Q: What does DFT-r2SCAN give for a Ga atom (bonded to 5 O; 3.92 Å from the defect) at an O vacancy holding two H (charge +2; as one H on metal and a hydroxyl; the missing O was bonded to 3 Ga; nearest metals Ga at 1.9 Å, Ga at 2.0 Å, Ga at 2.1 Å, Zn at 3.0 Å and Ga at 3.1 Å) in a-GaZnO (Ga:Zn = 5:1) (remark: not checked against measurements; a learned potential made the glass; without the cell's charged background, about 0.2 eV higher per unit of positive charge; with the core hole its sign may differ)?
A: The initial-state Ga 1s binding-energy shift (relative to its element's mean in the defect-free film) is -0.27 eV and the initial-state Ga 1s binding-energy shift (relative to the same atom without the defect) is 0.08 eV.